Computed values

Crystal  Space group  System  Functional  Surface energy σ [J/m2]
Hf2Ta2O9  Ima2  (310) surface  r2SCAN  1.66
rhombohedral PbSb₂Te₄(0001) surface  R3̄m, #166  -  r2SCAN+rVV10  0.16